{"compound": "Fm-3m RbBr(100) on F-43m GaAs(100), fit 2", "method": "r²SCAN+rVV10", "work of separation [J m-2]": 0.275, "shortest interatomic distance across the interface [Å]": 2.61, "interfacial dipole shift [eV]": -1.30}
{"compound": "Pnma GdGaO3(100) on Fd-3m MgSc2S4(110)", "method": "r²SCAN+rVV10", "work of separation [J m-2]": 1.12, "shortest interatomic distance across the interface [Å]": 1.94, "interfacial dipole shift [eV]": -1.11}
{"compound": "WN (0001) (P6̄m2) grown on Ti₅Al₂C₃ (0001) (R3̄m)", "method": "r²SCAN+rVV10", "work of separation [J m-2]": 5.79, "shortest interatomic distance across the interface [Å]": 2.61, "ΔΦ (WN relative to Ti₅Al₂C₃) [eV]": 0.434}
{"compound": "ScAl₃ (100) (Pm3̄m) grown on GaS (0001) (P6₃/mmc)", "method": "r²SCAN+rVV10", "remark": "this method failed a lab check: work of separation", "work of separation [J m-2]": 0.403}